Q: What does WC give for Ti5NiPd2Si8 [Pm] (remark: doubtful: it includes the strain energy of another functional's geometry)?
A: The ΔH_mix relative to Ti5Pd3Si8 (Pm) and Ti5Ni3Si8 (Pm) is 10.77 meV atom⁻¹.